Simulation summary

We ran r²SCAN+rVV10//rev-vdW-DF2 on the surface reaction CH$_3$C(CH)CH_ads → CH$_3$CCH_ads + CH_ads over Mo(110) (remark: not checked against measurements) and found that its energy of reaction with all species adsorbed separately is -1.28 eV.
When the reaction Al(CH3CH(CH2)CH3)2* + Ti(N(CH3)2)2Cl2* → Al(CH3CH(CH2)CH3)2Cl* + Ti(N(CH3)2)2Cl* on Al-terminated γ-TiAl(110) is calculated with harmonic transition-state theory on r²SCAN+rVV10//rev-vdW-DF2 (remark: the same calculation in rev-vdW-DF2 missed its lab check on barriers; the slab's lower magnetic state isn't used), the log10 of the forward rate coefficient in s⁻¹ per surface site at 200 °C, for unit coverages of the reactants is 6.8, the log10 of the forward rate coefficient in s⁻¹ per surface site at 300 °C, for unit coverages of the reactants is 7.9, the log10 of the forward rate coefficient in s⁻¹ per surface site at 400 °C, for unit coverages of the reactants is 8.7 and the log10 of the reverse reaction rate per site in s⁻¹ at unit coverages and 300 °C is 7.3.
When gaseous InF⁺ (doublet, cation of: indium monofluoride) is calculated with ωB97X-D3(BJ), the R_In–F is 1.906 Å.
We ran r²SCAN+rVV10 on Si substituting for Se in free-standing monolayer InSe (remark: not checked against measurements) and found that its formation energy when neutral (from diamond-structure Si and solid Se) is 3.30 eV.
When one H2O molecule in a-SiN:H with 20 at.% H (Si$_{44}$N$_{62}$H$_{26}$ model) (at one cell's lowest site, centred 2.13 Å from the nearest atom of the undisturbed glass, closest contact H to N 1.90 Å, at rest) is calculated with r²SCAN+rVV10 (remark: the glass is a bond-switching model; for the intact gas, which may also react with the glass), the ω$_{harm}$ of the guest (highest mode, fixed host) is 3760 cm^-1, the harmonic vibrational frequency of the guest's 2nd highest mode with the glass atoms frozen is 3360 cm^-1, the 3rd highest harmonic frequency from the guest-only partial Hessian is 1640 cm^-1, the 4th highest guest harmonic frequency in the frozen-host approximation is 680 cm^-1, the 5th highest guest harmonic frequency in the frozen-host approximation is 500 cm^-1 and the 6th highest guest harmonic frequency in the frozen-host approximation is 350 cm^-1.
When a surface W atom (bonded to H and 10 W, and to Si of the adsorbate; 0.1 Å above the adsorbate-free surface's top heavy atom; one of 2 alike) beside the adsorbed product of the step SiH2Cl2 → SiH2Cl* + Cl* on clean W(110) surface (coverage 0.88 per nm²) is calculated with r²SCAN ΔSCF on r²SCAN+rVV10 geometries (remark: its lab check passed, but had no case like this; the product may have lower forms), the W 4f7/2 BE (vs. E$_F$, one-point calibration to experiment) is 31.13 eV, the W 4f7/2 binding energy shift relative to the substrate peak is -0.26 eV, the initial-state component of the W 4f7/2 binding energy shift with respect to the substrate line is -0.22 eV and the W 4f7/2 final-state shift vs. the substrate line is -0.04 eV.
When single Zn atom on free-standing ML 1H-MoS$_2$ with an in-plane S divacancy, both vacancies in the top face at adjacent sites is calculated with RPBE on r²SCAN+rVV10 geometries (remark: the same calculation in r2SCAN+rVV10 missed its lab check), the adsorption energy at the most stable site, relative to the isolated atom (positive = bound) is 0.00 eV, the transition-state energy for penetration relative to the free atom is 3.60 eV, the most favorable site energy, adatom on the perfect sheet as reference is -0.16 eV and the energy change from an adatom on the pristine sheet to the transition state for crossing the sheet is 3.45 eV.
We ran ωB97M-V//ωB97X-D3(BJ) on the gas-phase dissociation Si2HCl5⁺ → SiHCl2SiCl2 + Cl⁺ (parent molecule: pentachlorodisilane) (remark: not checked against measurements) and found that its dissociation energy at 0 K is 7.92 eV.
When the reaction SiBr* → Br* + Si* on Mo/Si-terminated tetragonal MoSi2(110) is calculated with r²SCAN+rVV10//rev-vdW-DF2 (remark: not checked against measurements), the energy of reaction with all species adsorbed separately is -0.50 eV.
When Ge-substituted GaN in the rocksalt structure (cation-site occupancy: 12.5% Ge, 4.17% compensating vacancies) (stress-free, one quasi-random Ga40Ge6N48 cell) is calculated with r²SCAN+rVV10 (remark: this method missed its lab check), the total energy relative to the wurtzite structure is 772.2 meV per formula unit.
We ran scalar-relativistic LDA on an isolated pair of neutral N and Cr atoms (lowest electronic state found, head-on collision, by centre-of-mass energy) (remark: not checked against measurements) and found that its r$_{min}$(E = 1000 eV) is 0.3491 Å and its r$_{min}$(E = 3000 eV) is 0.2163 Å.
We ran ωB97X-D3(BJ) on the prereaction complex for MoCl$_5$(g) + Si(NH$_2$)(OSiH$_3$)$_3$(g) → Mo(NH$_2$)Cl$_4$(g) + SiCl(OSiH$_3$)$_3$(g) (doublet; second reactant: a molecular model of an amino group on oxide; surface modeled: silicon oxynitride) and found that its Mo–Cl separation for the bond that undergoes scission in the reaction is 2.33 Å, its Mo-Cl Mayer bond order (bond broken by the reaction) is 1.00, its Si–N separation for the bond that undergoes scission in the reaction is 1.78 Å, its Si-N Mayer bond order (bond broken by the reaction) is 0.97, its Mo–N distance (bond formed in the reaction) is 2.27 Å and its Mayer bond order of the new Mo–N bond made by the reaction is 0.48.
We ran ωB97M-V/SMD//B3LYP-D4 on hydrolytic cleavage of the gallium–nitrogen bond of the GaN model compound Ga(OH)$_2$(H$_2$O)-NHGa(OH)$_2$(H$_2$O) by H2O in an aqueous medium (3 further explicit waters, in pure water, hydrolysis) (remark: this method missed its lab check; includes the metal's uptake of water; the metal may hold too few waters; forms with a further bridge, which can be much lower, were left out) and found that its complexation free energy at 25 °C (reactant complex minus separated reactants) is -7.3 kJ/mol, its Gibbs free energy of activation for Ga–N bond cleavage at 25 °C relative to the separated reactants is 53.2 kJ/mol and its ΔG of the product complex vs. separated reactants (25 °C) is -23.1 kJ/mol.
We ran r²SCAN+rVV10//rev-vdW-DF2 on dissociation of adsorbed CCCC into 2 adsorbed C2 on Rh(111) (remark: not checked against measurements; the slab's lower magnetic state isn't used) and found that its energy of reaction with all species adsorbed separately is 0.04 eV.
We ran HSE06 on V_N near the SiO$_2$/GaN(1$\bar{1}$00) interface (1.8 Å into the GaN from interface 2, at a site bonded to 4 Ga) (remark: one site in one model) and found that its spin-only total magnetic moment of the supercell, charge state 0 is 1 Bohr magnetons, its shortest Ga-Ga distance across the vacancy in charge state 0 is 2.76 Å and its largest atomic Hirshfeld spin population, on Ga, charge state 0 is 0.24 Bohr magnetons.
We ran r2SCAN on an O atom (bonded to 3 In and 1 Zn; 2.79 Å from the defect) at an O vacancy holding one H (charge +1; as H on metal; the missing O was bonded to 1 In and 3 Zn; nearest metals Zn at 1.9 Å, Zn at 2.0 Å, Zn at 2.2 Å, In at 2.4 Å and Zn at 3.0 Å) in a-In-Zn-O (cation ratio In:Zn = 1:1) (remark: such values missed their lab check; a learned potential made the glass; the sign means little, as η is near 1) and found that its C_Q(¹⁷O) is 2.39 MHz and its electric field gradient asymmetry parameter is 0.98.
When one Ag atom on a free-standing octahedral (1T) PtS$_2$ monolayer missing one S atom from its upper face (at the transition state for passing through) is calculated with r²SCAN+rVV10, the height above the mid-plane of the sheet is -0.74 Å, the electrons lost by Ag according to Bader charge analysis is 0.44 e, the local magnetic moment on the Ag atom from Hirshfeld partitioning is 0.04 Bohr magnetons, the total magnetization is 1 Bohr magnetons, the closest Ag–S distance is 2.34 Å and the closest Ag–Pt distance is 2.66 Å.
When the recoil ejection of Mg from the surface of bare MgO(100) (kick along the outward normal to the Mg atom, which has 5 Mg-O bonds to the surface and lies 0.04 Å below the highest atom, 1.41 nm² cell at 0 K) is calculated with RPBE on r²SCAN geometries (remark: not checked against measurements), the neutral Mg removal energy at frozen geometry is 9.47 eV.
We ran ωB97X-D3(BJ) on gaseous RhCp(CO)2⁺ (doublet, cation of: dicarbonyl(cyclopentadienyl)rhodium) and found that its Hirshfeld charge on Rh is 0.39 e, its charge on the Cp moiety from Hirshfeld population analysis is 0.36 e, its charge per CO ligand (Hirshfeld) is 0.13 e, its Rh Hirshfeld spin population is 0.58, its Hirshfeld spin density on the cyclopentadienyl ligand is 0.31 and its Hirshfeld spin density on each carbonyl ligand is 0.05.
We ran scalar-relativistic MP2 on an isolated pair of neutral Na and W atoms (lowest electronic state found, relative to the separate atoms) (remark: not checked against measurements; lacks spin-orbit coupling, which matters here) and found that its interatomic potential at 1.5 Å is 13.10 eV.
When the post-reactive complex for SiBr$_4$ + AlH(CH$_3$)$_2$ → SiHBr$_3$ + Al(CH$_3$)$_2$Br (ligand exchange, gas phase) (singlet) is calculated with ωB97X-D3(BJ), the Al–Br distance (bond formed in the reaction) is 2.30 Å and the Mayer bond order of the new Al–Br bond made by the reaction is 1.01.
We ran RPBE//rev-vdW-DF2 on CH$_3$CH(CH$_3$)OH* decomposition to CH$_3$CH(CH$_2$)OH* + H* over Ru(0001) in the presence of coadsorbed ethylcyclopentadienyl (EtCp) at 1.9 nm⁻² (1.59 nm² cell) (remark: the reactant is unbound in this method, so this means little) and found that its E$_a$ from the adsorbed reactant is 1.64 eV.
When the reaction [CH3O]* + Mo(PhEt)2 → [CH3O]Mo(PhEt)* + PhEt (Mo(PhEt)2 = bis(ethylbenzene)molybdenum) at a full inhibitor layer of trimethoxy(propyl)silane (bound by Si(nPr)(OMe)3 → SiC5H13O2* + CH3O*; 1.7 per nm²) on bare TiN(100) (1.78 nm² cell, gas at 10 Pa) is calculated with transition-state theory on optB88-vdW//r²SCAN+rVV10 (remark: not checked against measurements; no saddle was found; the products lie above the transition state; with estimated vibrations), the log10 of the reaction probability at 250 °C is -14.6.
We ran HSE06 ΔSCF on r²SCAN+rVV10 geometries on an O atom (in Cl3HHfInO2; bonded to H and In; accepting an H bond from O) of the adsorbed product of the step In-O-H* + HfCl4 → In-O-HfCl3* + HCl (earlier: InMe3 binds at O-H and loses Me as CH4, then H2O replaces the grafted group's Me with OH, releasing CH4 (twice)) on α-cristobalite SiO2(101) with 4.9 single silanols per nm² (coverage 0.61 per nm²) (remark: not checked against measurements; the product may have lower forms) and found that its O 1s CLS relative to O coordinated to 2 H in an isolated H$_2$O molecule is -2.20 eV.